Calculated properties

| formula | space group | method | ΔH<sub>f</sub> [eV per atom] | observed |
|---|---|---|---|---|
| ilmenite-type ZnTiO<sub>3</sub> | - | vdW-DF3-opt2 | -2.59 | formation enthalpy = -309.1 kcal/mol (298 K) |
| Y2CS | R-3m | r2SCAN+rVV10 | -1.57 | - |